With DD-PBE0 on r²SCAN geometries, we obtain for germanium interstitial in hydrogenated silicon nitride glass (SiN:H), 20 at.% hydrogen (in charge state 0, mean value across supercells) (remark: not checked against measurements; the glass is a bond-switching model; a lower path may be missing; the guest binds to a flaw of the glass in some cells) an energy barrier to migrate 10 Å from the most stable site of 2.98 eV.
With HSE06 on r²SCAN geometries, we obtain for an excess Mg atom dissolved in OSG (SiCOH) with 1 methyl : 3 Si (in charge state +2, mean value across supercells) (remark: not checked against measurements; the glass is a bond-switching model) an energy barrier to migrate 10 Å from the most stable site of 1.71 eV.
Calculations on lanthanum interstitial in amorphous Si2N2O (in charge state +1, mean value across supercells) with DD-PBE0 on r²SCAN geometries (remark: not checked against measurements; a learned potential made the glass; the guest binds to a flaw of the glass in some cells; a lower path may be missing) yield an energy barrier to migrate 10 Å from the most stable site of 6.42 eV.
With PBEsol on r²SCAN geometries, we obtain for lithium interstitial in amorphous ZrO2 (in charge state +1, mean value across supercells) (remark: not checked against measurements; a learned potential made the glass) an energy barrier to migrate 10 Å from the most stable site of 2.10 eV.
Calculations on an extra Na atom in amorphous In2O3 (charge +1, mean over cells) with r2SCAN (remark: not checked against measurements; a learned potential made the glass) yield an energy barrier to migrate 10 Å from the most stable site of 2.13 eV.
Calculations on sodium interstitial in amorphous TeO2 (in charge state +1, mean value across supercells) with DD-PBE0 on r²SCAN geometries (remark: not checked against measurements; a learned potential made the glass) yield an energy barrier to migrate 10 Å from the most stable site of 1.22 eV.
With DD-PBE0 on r²SCAN geometries, we obtain for lithium interstitial in amorphous InGaZnO4 (in charge state +1, mean value across supercells) (remark: not checked against measurements; a learned potential made the glass) an energy barrier to migrate 10 Å from the most stable site of 1.58 eV.
With DD-PBE0 on r²SCAN geometries, we obtain for an added molybdenum atom in amorphous silicon oxycarbide with 9% C and no H (in charge state +1, mean value across supercells) (remark: not checked against measurements; the glass is a bond-switching model; an electronic state is unsure; a lower path may be missing) an energy barrier to migrate 10 Å from the most stable site of 2.27 eV.
Calculations on aluminum interstitial in amorphous SnO2 (in charge state +3, mean value across supercells) with r²SCAN+rVV10 on r²SCAN geometries (remark: not checked against measurements; a learned potential made the glass; a lower path may be missing) yield an energy barrier to migrate 10 Å from the most stable site of 3.04 eV.
With DD-PBE0 on r²SCAN geometries, we obtain for an extra Ag atom in amorphous Na2Si2O5 (charge +1, mean over cells) (remark: not checked against measurements; a learned potential made the glass) an energy barrier to migrate 10 Å from the most stable site of 1.10 eV.
With HSE06 on r²SCAN geometries, we obtain for an extra Zn atom in organosilicate glass (SiCOH) with one methyl group to three Si (charge 0, mean over cells) (remark: not checked against measurements; the glass is a bond-switching model) an energy barrier to migrate 10 Å from the most stable site of 0.73 eV.
With r2SCAN, we obtain for an added sodium atom in amorphous silicon oxycarbide with 9% C and no H (in charge state +1, mean value across supercells) (remark: not checked against measurements; the glass is a bond-switching model) an energy barrier to migrate 10 Å from the most stable site of 0.60 eV.
Calculations on a single La impurity in OSG (SiCOH) with a CH3/Si ratio of 1 (in charge state +1, mean value across supercells) with DD-PBE0 on r²SCAN geometries (remark: not checked against measurements; the glass is a bond-switching model; charge or spin leaves the guest in some cells; a saddle is unconfirmed; a lower path may be missing) yield an energy barrier to migrate 10 Å from the most stable site of 4.10 eV.
With PBEsol on r²SCAN geometries, we obtain for ruthenium interstitial in amorphous InGaZnO4 (in charge state +4, mean value across supercells) (remark: not checked against measurements; a learned potential made the glass; an electronic state is unsure; a lower path may be missing) an energy barrier to migrate 10 Å from the most stable site of 4.27 eV.
Calculations on copper interstitial in amorphous Al2SiO5 (in charge state 0, mean value across supercells) with PBEsol on r²SCAN geometries (remark: not checked against measurements; a learned potential made the glass; charge or spin leaves the guest in some cells) yield an energy barrier to migrate 10 Å from the most stable site of 1.01 eV.
With PBEsol on r²SCAN geometries, we obtain for ruthenium interstitial in hydrogenated silicon nitride glass (SiN:H), 20 at.% hydrogen (in charge state 0, mean value across supercells) (remark: not checked against measurements; the glass is a bond-switching model; a lower path may be missing; an electronic state is unsure) an energy barrier to migrate 10 Å from the most stable site of 3.32 eV.